First-principles data

With r2SCAN shifted to the HSE06 gap, we obtain for YBe$_3$As$_3$ (space group R$\bar{3}$) a calculated absorption onset relative to the band gap of 0.90 eV, an absorption threshold for vertical transitions at α = 10 μm⁻¹ of 2.14 eV, a linear absorption coefficient (direct transitions, 589 nm) of 8.3 per μm and an ideal solar cell efficiency for a 0.5 μm thick absorber with direct absorption only of 10.2 %.